crystal  case  functional  remark  result
O interstitial defect in the vicinity of the orthorhombic Hf₀.₅Zr₀.₅O₂(100)/a-SiO₂ interface  interface 1, 1.2 Å into a-SiO₂, charge +2: bonded to 1 O + 1 Si, charge -2: bonded to 1 Hf + 1 Si  HSE06 hybrid DFT  one site in one model; the defect moves or rebonds away from this site; its depth differs with its charge; this method missed its lab check  a_iso (17O, atom with the most spin, q = +1) -53.7 MHz
O_i point defect near the interface of a-Al₂O₃ on a-InGa₃Zn₂O₈  a-InGa₃Zn₂O₈, 0.8 Å from interface 1, bonding 1 O + 1 Zn (charge +1) / 1 Al + 1 Ga + 1 Zn (charge -2)  HSE06 hybrid DFT  one site in one model; the defect moves or rebonds away from this site; its depth differs with its charge; this method missed its lab check  a_iso (17O, atom with the most spin, q = -1) -53.0 MHz
Sc_Hf point defect close to the interface of amorphous HfO₂ on amorphous SiO₂  within a-HfO₂, 0.0 Å beyond interface 2, first shell of 7 O  HSE06 hybrid DFT  one site in one model; this method missed its lab check  a_iso (17O, atom with the most spin, q = 0) -39.1 MHz
interstitial O near the interface of amorphous Al2O3 on amorphous SiO2  4.7 Å into the amorphous Al2O3 from interface 1, bonded to 2 Al + 1 O at charge +1, bonded to 3 Al at charge -2  HSE06 hybrid DFT  one site in one model; this method missed its lab check  a_iso (17O, atom with the most spin, q = -1) -66.4 MHz